First-principles data

## Nb₆CoRh (Pm3̄)
SCAN results
near-Fermi-level density of states (DOS, window half-width ≈ 0.2 eV): 0.662 states/eV per atom

## AlSiO₃ (P3̄1m), under uniaxial strain of +1% in the [11̄00] direction
HSE06 hybrid DFT results
mean lateral strain ε_lat: -0.231 %

## ZrTi₂VC₄ (C2/m), (001) biaxial strain, ε = -3.6%
DFT (PBEsol) results
volume: 9.8 A^3/atom

## MnP-type NiSi (Pnma)
r2SCAN meta-GGA results
longest Ni bond length in the first coordination shell: 2.696 Å